Task: estimate the r²SCAN result for a Ge(Al) center (site 4 of 4) in In2Al4N3P3 (P3m1) (1/12 substitution).
Answer: cell length a 3.630 Å, c-axis lattice parameter 17.92 Å, mean dopant–neighbour distance over the 4 closest atoms 2.303 Å and change in cell volume per atom 0.664 %

Q: What does GGA-PBEsol give for a Vac(Ge)[0] center (site 4 of 10) in Ge10Si5C (P1) (32-atom supercell) (remark: doubtful: it relaxed to a cell whose proportions differ from the given one's by over 8%)?
A: The mean density of states in a window of roughly ±0.4 eV centred on E_F is 0.153 states/eV per atom.

Task: estimate the HISS result for MgCdZn2Se4 (Cm).
Answer: calculated bandgap 2.7 eV

Q: What does r²SCAN give for MgZnSe2(100) surface (Pmn2_1) (thickness t = 8.2 Å)?
A: The ionization potential is 6.3 eV.

Task: estimate the HSE06 result for a Co(Ca) center in scheelite-type calcium molybdenum oxide (I4_1/a) (x_Co = 25%).
Answer: cell length a 5.228 Å, c-axis lattice parameter 11.34 Å, mean dopant–neighbour distance over the 8 closest atoms 2.468 Å and change in cell volume per atom -1.678 %

Task: estimate the r2SCAN+SOC result for a Nb(Zr) center (3-fold site) in Zr3GeN2 (P6_3/mmc) (1/18 substitution) (remark: doubtful: it includes the strain energy of another functional's geometry).
Answer: substitution energy 1.0 eV

Task: estimate the r²SCAN result for WPt12(001) surface (Im-3) (thickness t = 11.1 Å).
Answer: workfunction 5.5 eV

Task: estimate the PET-MAD-S 1.6 (machine-learned potential) result for Fr2Sb2As (Fmmm).
Answer: highest phonon frequency at q = 0 for the cell used in the calculation 230.8 1/cm and E_mix (ref. Fr2Sb3 and Fr2As3, both Fmmm) 14.62 meV/atom

Task: estimate the HSE06@PBE result for the (100) facet of CdSeO4 (cadmium selenate) (Pmn2_1) (thickness t = 9.9 Å).
Answer: ionization potential 9.2 eV

Q: What does GGA-PBEsol give for a Gd(Ag) center in Ag (metallic silver) (Fm-3m) (1/27 substitution)?
A: The total spin magnetic moment of the cell is 6.985 μ_B and the largest single-site spin moment (m_max) is 6.798 μ_B.

Task: estimate the r²SCAN result for WTiSi2C4 (P3m1).
Answer: heat of formation -0.1 eV per atom

Task: estimate the GGA-PBEsol result for a Vac(In)[0] center (site 1 of 3) in Sc2RhIn8 (P4/mmm) (33-atom supercell).
Answer: mean density of states in a window of roughly ±0.4 eV centred on E_F 0.393 states/eV per atom